Calculated properties

Task: estimate the BEEF-vdW result for Pt₄RhV₃ [Amm2] (remark: doubtful: it includes the strain energy of another functional's geometry).
Answer: E_f -0.44 eV atom⁻¹

Task: estimate the HSE result for PtBa₂As₂ [C2/m] (remark: doubtful: it includes the strain energy of another functional's geometry).
Answer: E_f -1.14 eV atom⁻¹

Task: estimate the r²SCAN result for Ca4Nb4SnGe3 [Amm2].
Answer: E_f -0.46 eV atom⁻¹

Q: What does GGA-PBEsol give for RhTa [P4/mmm]?
A: The E_f is -0.48 eV atom⁻¹.